Task: estimate the HSE06 hybrid DFT result for the nitrogen-silicon pair (N_{O}–Si_{In}) in bixbyite In2O3 (ground-state structure at each charge state q) (remark: the supercell may bias an open shell's anisotropy; not checked against measurements).
Answer: change in defect formation energy at -1.5% volumetric strain under hydrostatic deformation, charge state +3, Fermi level at the VBM -3 meV, change in defect formation energy at +1.5% volumetric strain under hydrostatic deformation, charge state +3, Fermi level at the VBM -11 meV, E_f(ε) − E_f(0) for charge state q = +3 with E_F at the VBM, biaxial strain ε = -2% in the (001) plane, most favorable orientation -147 meV, E_f(ε) − E_f(0) for charge state q = +3 with E_F at the VBM, biaxial strain ε = +2% in the (001) plane, most favorable orientation -72 meV, strain-induced shift in formation energy for the lowest-energy defect orientation, uniaxial stress along [110], -1% strain, q = +3, E_F = E_VBM -60 meV and strain-induced shift in formation energy for the lowest-energy defect orientation, uniaxial stress along [110], +1% strain, q = +3, E_F = E_VBM -57 meV

Q: What does DD-PBE0 on HSE06 geometries give for palladium on the zirconium site (Pd_{Zr}) in monoclinic ZrO2 (charge -1, spin 1/2, about C1 symmetry, nucleus: Pd with 6 O at 1.97 to 2.25 Å, part of the defect and with the most spin) (remark: transition-metal guests' couplings missed their lab check; the orbital term is left out, and may be large)?
A: The axial term (A∥ − a)/2 of the hyperfine interaction with the palladium-105 nucleus is -37.3 MHz.

Task: estimate the PBEsol ΔSCF on r2SCAN+rVV10 geometries result for a Si atom (in C5H16NSi, which has no bond to the surface; bonded to 3 C and N) of reacted SiMe3(NMe2) (turned into C5H16NSi (with H from the slab, with no bond to the surface)) on zinc-blende ZnS(110) with one H2S per outermost Zn, two thirds intact and one third as SH + H (areal coverage of 0.82 per square nanometer) (remark: its lab check passed, but had no case like this; the surface is metastable, as it has a lower form; other products may be lower).
Answer: Si 2p3/2 binding energy (referenced to the vacuum level of the adsorbate-free surface, calibrated to one measured line) 107.06 eV

Task: estimate the r2SCAN+rVV10 result for a C atom (bonded to 2 H, N and C; one of 4 alike) of intact adsorbed Zr(NEtMe)4 on clean Cu(111) (areal coverage of 0.67 per square nanometer).
Answer: shortest C–H bond length 1.10 angstrom, longest C–H bond length 1.11 angstrom, C–N bond length 1.45 angstrom, C–C bond length 1.51 angstrom and Δz above the uppermost heavy atom of the adsorbate-free surface 3.3 angstrom